DFT results

CaNbVO6 [P1]
functional: r2SCAN
remark: doubtful: two programs disagree under PBEsol
reflectance at 589 nm: 17.06 %
extinction coefficient at 193 nm: 1.302

monoclinic C6I2N4Te2 [P21/c], external pressure of 6 GPa
functional: LDA
density of states within about 0.4 eV of the Fermi level: 0.189 states/eV per atom

monoclinic Ba2Au2Zn intermetallic [C2/m], (001) biaxial strain, ε_∥ = +1.6%, ε_⊥ = 0
functional: PBEsol
density of states within about 0.2 eV of the Fermi level: 0.673 states/eV per atom
energy relative to the unstrained cell: 3.616 meV/atom
mean in-plane stress, positive in tension: 1.216 GPa

monoclinic Ge6SnS3Se4 [Cm]
functional: MACE-MPA-0 (machine-learned potential)
lowest optical phonon at the zone centre (negative if imaginary): 55.01 cm⁻¹